Q: What does DFT (r2SCAN) give for TaZn (Cmme, no. 67)?
A: The field gradient Vzz (Ta) is 6.19 ×10²¹ V/m², the field gradient's asymmetry (Ta) is 0.63, the quadrupole coupling size (Ta) is 475 MHz, the highest NQR line (Ta) is 97.5 MHz, the field gradient Vzz (Zn) is -3.13 ×10²¹ V/m² and the field gradient's asymmetry (Zn) is 0.26.